At the r²SCAN level, the O19Y2Zr8 (001) surface [P-4m2, tetragonal] (O termination above Zr, O and O, from the bulk band edges) shows an ionisation energy of 7.62 eV.